## K2AcPuSe4 (P2/m)
r2SCAN+rVV10 results
zz component of the Ac electric-field-gradient tensor in its principal axis system: 11.6 ×10²¹ V/m²
η_Q(Ac): 0.45

## Cu3AsSe4 (Pmn21)
DFT (r2SCAN) results
compression modulus: 68 GPa

## SrFeZnP (P4/nmm)
DFT (r2SCAN) results
mean combined spin moment of each Fe atom and the polarization it induces: 2.28 Bohr magnetons

## Bi4Ge3O12 (I-43d)
DFT (r2SCAN) results
CBM effective mass: 1.80 mₑ

## CoSn (Pnma)
DFT (r2SCAN) results
remark: With all its spins parallel, the crystal lies 54 meV per spin above this order in r2SCAN, which is far less than in the model. So its spins don't follow the model, and none of these values can be relied on
mean combined spin moment of each Co atom and the polarization it induces: 1.06 Bohr magnetons

## Ba2Pd6AlAs (R-3m)
DFT (r2SCAN) results
maximum ρλ over the transport axes: 495 ×10⁻¹⁶ Ω m²

## TlCeCdTe3 (Cmcm)
r2SCAN+rVV10 results
distance to the convex hull: 16 meV atom⁻¹
cohesive energy of the solid: 3.58 eV/atom
ρ: 6.77 g/cm3
E_form (SOC): -0.956 eV/atom

## LiNpICl4 (C2/m)
r2SCAN+rVV10 shifted to the HSE06 gap results
n_∞: 1.90
ε_inf: 3.62
index of refraction at 589 nm: 1.99
static electronic birefringence: 0.087
optical birefringence at 589 nm: 0.145
photon energy at which the direct absorption coefficient reaches 1 μm⁻¹: 2.61 eV

## β-HfNi3 (P63/mmc)
DFT (r2SCAN) results
calculated band gap with SOC: 0.00 eV

## ScZn2In (Amm2)
DFT (r2SCAN) results
Zn–Zn nearest-neighbor distance: 2.73 Å
nearest-neighbour bond length d(Sc–Zn): 2.79 Å
nearest-neighbour bond length d(Zn–In): 2.86 Å

## La5Ru2Au (I4/mcm)
DFT (r2SCAN) results
nearest-neighbour bond length d(La–Ru): 2.85 Å
nearest-neighbour bond length d(La–Au): 3.38 Å

## Mn2VGa (Fm-3m)
DFT (r2SCAN) results
relative change in magnetic moment per unit volumetric strain, (dM/M)/(dV/V): 1.00
modulus of hydrostatic compression: 103 GPa